Calculations on NiAu2 (C2/m) with DFT-HSE06 yield a mean density of states in a window of roughly ±0.2 eV centred on E$_F$ of 0.257 states/eV per atom, a spin polarisation in the vicinity of the Fermi level of -14.14 % and a largest atomic spin magnetic moment of 0.960 μ_B.